{"formula": "gaseous AlCl3(thf)⁻", "case": "doublet, in loosely held pieces, anion of: trichloro(tetrahydrofuran)aluminium", "xc": "ωB97X-D3(BJ)", "remark": "the ion is at best metastable", "Hirshfeld charge q(Al) [e]": 0.12, "Hirshfeld atomic charge of each Cl [e]": -0.34, "Hirshfeld spin population on the Al atom": 0.76, "spin population (Hirshfeld) of each chlorine atom": 0.08}
{"formula": "Sn3NiBa", "sg": "I4mm, no. 107", "case": "relaxed using the r2SCAN functional", "xc": "LAK + Boltzmann transport with a constant mean free path", "remark": "the same calculation in r2SCAN missed its lab check", "apparent Hall density at T = 295 K based on the magnitude of the average R_H [×10²² cm⁻³]": 3.97, "Hall-effect mobility at 295 K per nm of carrier mean free path [cm²/(V s)]": 0.789}
{"formula": "gaseous GeOI", "case": "name: iodooxogermanium", "xc": "ωB97X-D3(BJ)", "energy of zero-point vibrations [eV]": 0.079}
{"formula": "amorphous multicomponent oxide with In, Ga and Zn cations in a mole ratio of 2:1:1", "case": "O atom (neighbours Ga at 1.90 Å (which has 4 O), Zn at 1.92 Å (4 O), In at 2.12 Å (5 O), In at 2.40 Å (6 O); 2.36 Å from the defect) at interstitial H (charge 0; as H on metal; nearest metals Zn at 1.7 Å, In at 2.5 Å, Ga at 2.6 Å, In at 2.7 Å and In at 2.7 Å)", "xc": "r²SCAN", "remark": "a learned potential made the glass; this form is never the stable one in HSE06", "s-projected atomic spin population (PAW sphere) [electrons]": 0.005, "α minus β p-electron population in the atom's PAW sphere [electrons]": 0.097}
{"formula": "ZnInGaO4", "sg": "R3m", "case": "Pt on Zn's site, ordered model, charge +2, 2 unpaired electrons, no free-carrier scattering, averaged over directions", "xc": "r2SCAN + T-matrix and Boltzmann transport", "remark": "this method missed its lab check on dopants that give free carriers; the defect's scattering is probably a little low; leaves out scattering by the defect's spin or reorientation; the real, disordered material conducts heat much less well", "defect density required to reduce the lattice thermal conductivity by 10% at 300 K [cm⁻³]": 8.4e+18, "defect density required to reduce the lattice thermal conductivity by 50% at 300 K [cm⁻³]": 1.7e+20}
{"formula": "first intermediate in the aqueous cleavage of the B-N bond of B(OH)2-NHB(NH2)2 (a cluster model of boron nitride) by OH⁻", "case": "3 further explicit waters, etchant at 1 mol/L, associative path; at this point: adduct", "xc": "ωB97M-V/SMD//B3LYP-D4", "bond order (Wiberg) of the B–N linkage to the departing fragment": 0.80, "IAO charge on the central B atom [e]": 0.83, "IAO partial charge of the leaving nitrogen atom [e]": -0.86}
{"formula": "aqueous cleavage of the Si-O bond of SiF2-O in the ring SiF2O(SiH2O)4 (a cluster model of SiO2) by water (helped by H3PO4)", "case": "with 3 extra explicit water molecules and 1 M etchant, via an associative route", "xc": "B3LYP-D4/C-PCM", "remark": "this method missed its lab check", "free-energy increase ΔG at 25 °C between the two states identified by ωB97M-V as setting the barrier [kJ mol⁻¹]": 56.1}
{"formula": "(401) symmetric tilt boundary about the [010] axis in rutile-phase SnO2", "xc": "GGA-PBEsol", "remark": "not checked against measurements; a lower structure may exist", "grain boundary formation energy [J/m^2]": 1.256}
{"formula": "fluorite calcium difluoride", "case": "magnesium substituting for calcium", "xc": "DD-RSH-CAM", "remark": "the carriers may be the host's own; the host's gap may be too wide", "ε(0/-2) − E_v [eV]": 12.04, "E_c − ε(0/-2) [eV]": 1.31}
{"formula": "wurtzite GaN with Ca on 12.5% of the cation sites and Si on 12.5% of the cation sites", "case": "stress-free, one quasi-random Ga36Ca6Si6N48 cell, lowest unconstrained path found for polarization reversal in 48 formula units", "xc": "r2SCAN+rVV10", "remark": "not checked against measurements", "switching barrier E_b [meV per formula unit]": 89.3}
{"formula": "the transition state of the gas-phase abstraction PtCl2(CO)2 + SiH3 → PtCl(CO)2 + SiH3Cl", "case": "doublet path", "xc": "ωB97X-D3(BJ)", "r(Pt–Cl) for the bond being broken [Å]": 2.48, "Mayer bond order of the breaking Pt–Cl bond": 0.52, "interatomic distance R(Si-Cl) of the incipient bond [Å]": 2.62, "Mayer bond index for the forming Si-Cl bond": 0.35}
{"formula": "titanium-doped tetragonal-phase ZrO2 (P42/nmc), doping level 6.25% of cation sites", "case": "0% biaxial strain relative to the polar phase's (111) plane, lowest-energy orientation for this phase, one Zr30Ti2O64 SQS cell", "xc": "r²SCAN", "remark": "not checked against measurements; the tetragonal cell is distorted, and is tetragonal only on average", "⟨ε_∞⟩": 5.11}
{"formula": "a-InZnO (In:Zn = 1:1)", "case": "Zn atom (bonded to 4 O; 3.00 Å from the defect) at an O vacancy holding two H (charge +2; as one H on metal and a hydroxyl; the missing O was bonded to 4 In; nearest metals In at 1.9 Å, In at 2.2 Å, In at 2.3 Å, In at 2.3 Å and Zn at 3.5 Å)", "xc": "HSE06 on r2SCAN geometries", "remark": "such values missed their lab check; a learned potential made the glass", "electric quadrupole interaction constant C_Q(⁶⁷Zn) [MHz]": 34.3}
{"formula": "gaseous SiCl2(NHMe2)⁻", "case": "doublet, in loosely held pieces, anion of: dichloro(dimethylamine)silicon", "xc": "ωB97X-D3(BJ)", "Hirshfeld charge q(Si) [e]": -0.14, "least positive chlorine partial atomic charge (Hirshfeld) [e]": -0.69, "maximum Hirshfeld partial charge among the Cl atoms [e]": -0.27, "Hirshfeld spin population on the Si atom": 0.80, "lowest Hirshfeld spin population among the chlorine atoms": 0.00, "maximum Hirshfeld spin population on a single Cl atom": 0.09}
{"formula": "bare anatase TiO2(101)", "case": "etch step PF3(g) → F (on 1 Ti) + PF2 (on 1 O and 1 Ti) (PF3 breaking its P-F bond), 1.16 nm² cell", "xc": "RPBE//r2SCAN+rVV10", "remark": "not checked against measurements", "E_ads of the reactant (negative if bound) [eV]": 0.13, "energy change on forming the product from the separated reactants [eV]": -0.14}
{"formula": "H2* + Cl* → HCl* + H* on an Al/Sc-terminated Al3Sc(111) slab", "xc": "RPBE//rev-vdW-DF2", "activation energy E_a (reference: reactants adsorbed separately) [eV]": 1.26}